At the HSE06 hybrid DFT level, the (100) surface of Na2TlNbO4 [I-42m] (11.8 Å film) shows a calculated energy gap of 3.84 eV.